r²SCAN predicts that Sr2SeH2 [I4/mmm] ([110]–[001] shear strain: +2.25%) has a static ε_r of 12.3.
GGA-PBEsol predicts that NbAlBa2O6 [Fm-3m] has a static ε_r of 26.4.
r²SCAN gives Zn3MgSe4 [P-43m] (in the MgZn3S4 lattice) a static ε_r of 7.5.
GGA-PBEsol predicts that Ga3BP4 [R3m] (-2% uniaxial strain along [0001]) (remark: doubtful) has a static ε_r of 12.1.
r2SCAN+D3(BJ)-ATM gives BiAsO4 [I41/a] a static ε_r of 31.2.
r²SCAN gives Y2B2O4SeS [Cm] a static ε_r of 9.5.
r²SCAN gives Be2LiNaAs2 [P-3m1] a static ε_r of 13.6.
r²SCAN gives Mg5S3Se2 [I-4m2] a static ε_r of 6.5.
r²SCAN gives NaNbO2 [R3m] a static ε_r of 10.6.
r2SCAN+D4 predicts that AuRbCsCl [R3m] has a static ε_r of 5.5.
GGA-PBEsol gives Rb4H2O2BrCl [Pm] a static ε_r of 7.0.
GGA-PBEsol gives AuCu2VSe4 [P-42m] (remark: doubtful) a static ε_r of 10.0.